DFT (r2SCAN) gives AlGa3P2Sb2 (space group Pm) a volume of 24 Å³ per atom.

DFT-PBEsol predicts that the neutral Ti vacancy (VTi) in Ti2FeRh5B2 (space group P4/mbm) (40-atom host supercell, chemical potentials taken from the elemental phases) has a formation energy of 3.2 eV.

DFT (r2SCAN) gives Hf5Ti2C7 (space group P-1) a density of states within about 0.4 eV of the Fermi level of 0.133 states/eV per atom.

DFT-PBEsol predicts that V8Co (space group I4/mmm) has a calculated band gap of 0.0 eV.

DFT (r2SCAN) predicts that the (100) surface plane of InBi3Te4 (space group I4/mmm) (6.4 Å thick film) (remark: doubtful) has a density of states within about 0.2 eV of the Fermi level of 0.713 states/eV per atom.

DFT (r2SCAN) predicts that Hf-site Nb (NbHf) in BaHfS3 (space group Cmmm) (site fraction 1/6) has a lattice constant a of 6.928 Å, a lattice constant b of 14.52 Å, a lattice constant c of 4.930 Å, a mean distance from the doped site to its 6 nearest neighbours of 2.490 Å and a change in volume per atom of -0.907 %.

DFT (r2SCAN) predicts that a neutral P vacancy in YZrPSe (space group R3m) (28-atom cell) has a mean outward shift of the defect site's first shell of neighbours of -0.033 Å and a largest shift of a host atom of 0.062 Å.

DFT-PBEsol gives Sb substituting for Si (site 2 of 4) in Sn2Si2Ge3 (space group Cm) (1 in 12) (remark: doubtful) a substitution energy of 0.5 eV.

hybrid DFT (HSE06) gives L10 VIr a density of states within about 0.2 eV of the Fermi level of 0.787 states/eV per atom and a mean Fermi velocity of 5.714 10⁵ m/s.

DFT (r2SCAN) gives the (110) surface plane of HfTaMn2 (space group P4/mmm) (4.3 Å thick film) (remark: doubtful: it includes the strain energy of another functional's geometry) a surface energy of 2.2 J/m².

hybrid DFT (HSE06) predicts that the neutral F vacancy (VF) (site 2 of 3) in K3Ni2F7 (space group I4/mmm) (24-site supercell) (remark: not the ground state) has a calculated widest gap near the Fermi level of 1.802 eV, a calculated gap between filled and empty levels of 1.802 eV, a net spin moment of the cell of 7 μB and a largest spin moment on one atom of 1.812 μB.

DFT (r2SCAN) predicts that Sn-site Al (AlSn) in Ag2MnSnS4 (space group I-42m) (site fraction 1/4) has a substitution energy of -1.5 eV.